Calculated properties

amorphous InGaZnO4, O atom (bonded to 1 In, 1 Ga and 2 Zn; 3.41 Å from the defect) at an O vacancy holding one H (charge +1; as H on metal; the missing O was bonded to 1 In, 1 Ga and 2 Zn; nearest metals Zn at 2.1 Å, Ga at 2.1 Å, In at 2.1 Å, Zn at 2.3 Å and Zn at 3.3 Å); r2SCAN (remark: such values missed their lab check; a learned potential made the glass); ¹⁷O quadrupolar coupling constant C_Q -2.91 MHz; asymmetry η_Q of the quadrupole coupling tensor 0.22
ferroelectric LiNbO3 (R3c), interstitial Na; r2SCAN (remark: the guest may have taken a host atom's site); net atomic charge of Na from Bader analysis, defect charge state +1 0.87 e
a Si dangling bond (backed by two Si and one O) near the interface of La-doped HfO2/SiO2 on Si(001), 0.5 Å into the Si from interface 1, the upper (001) face of Si against SiO2; HSE06 (remark: one site in one model; this method failed its lab check); E_t − E_v (0/-1), Si 1.12 eV; (0/-1) charge transition level below the CBM of Si 0.01 eV; thermodynamic transition level ε(0/-1) relative to the valence band maximum of amorphous SiO2 5.04 eV; E_CBM(a-SiO2) − ε(0/-1) 2.43 eV; thermodynamic transition level ε(0/-1) relative to the valence band maximum of amorphous HfO2 3.46 eV; E_CBM(a-HfO2) − ε(0/-1) 2.10 eV
β-Si3N4 (P63/m), Sn on Si's site, charge -1, spin 1/2, about Cs symmetry, nucleus: Si with 4 N at 1.67 to 1.76 Å, 3.02 Å from the atom with the most spin, mean of 2 alike; DD-PBE0 on HSE06 geometries (remark: this charge is never the stable one); Voronoi atomic spin population ρ 0.006 electrons